[r²SCAN ΔSCF on r²SCAN+rVV10 geometries] bare W(110), surface W atom (bonded to 10 W, and to O and C of the adsorbate; level with the adsorbate-free surface's top heavy atom; one of 2 alike) beside reacted COS (split into CO (on W) and S (on W)), coverage 0.88 per nm² (remark: its lab check passed, but had no case like this; other products may be lower): W 4f7/2 BE (vs. E_F, one-point calibration to experiment) = 31.30 eV, E_B(W 4f7/2) − E_B(substrate W 4f7/2) = -0.09 eV, initial-state W 4f7/2 chemical shift referenced to the substrate signal = 0.06 eV, core-hole screening contribution to the W 4f7/2 BE shift relative to the substrate signal = -0.15 eV
[PBEsol ΔSCF on r²SCAN geometries] amorphous HfO2 sandwiched between W(110) electrodes with 6.2 additional O atoms/nm², W atom (bonded to 3 O at 2.07 to 2.29 Å and 6 W at 2.71 to 3.31 Å; bonded to the added O; in the electrode's outer plane) at interstitial O (1.3 Å outside the electrode's outer plane) in a stack (remark: atoms' shifts narrowly missed their lab check; one small model of the interface; the stack has a lower, rebuilt form; includes a wider rearrangement of the stack): Fermi-level-referenced W 4f7/2 binding energy (calibrated with one measured line) = 31.76 eV, W 4f XPS chemical shift from the mean line of the electrode interior in the defect-free stack = 0.63 eV, W 4f binding energy shift due to initial-state effects, relative to the line averaged over the electrode interior before the defect is introduced = 0.73 eV, final-state contribution to the W 4f core-level shift relative to the mean line inside the electrode without the defect = -0.10 eV